Computed values

barium iridium rhodium carbide (BaIrRhC₂) (space group I4̄m2, No. 119)
functional: PBEsol
bulk modulus B_0: 135 GPa

PbZn3TeSe3 (space group Pm)
functional: PBEsol
bulk modulus B_0: 42 GPa

Ag-Cu compound AgCu (space group Pm3̄m, No. 221)
functional: WC
bulk modulus B_0: 133 GPa

KNa2CdH5 (space group Immm)
functional: PET-OMat-S (machine-learned potential)
bulk modulus B_0: 26 GPa

ordered Cs₀.₅Rb₀.₅BiF₄ (space group C2, No. 5)
functional: PBEsol
bulk modulus B_0: 46 GPa

hafnium titanium zirconium nitride (HfTi₄ZrN₆) (space group P4/mmm, No. 123)
functional: PET-OMAD-S (machine-learned potential)
bulk modulus B_0: 249 GPa

Mo-Ir compound MoIr₇ (space group Fm3̄m, No. 225)
functional: HSE06
bulk modulus B_0: 390 GPa

ScPO₄ (space group Cmmm, No. 65)
functional: MACE-MPA-0 (machine-learned potential)
bulk modulus B_0: 207 GPa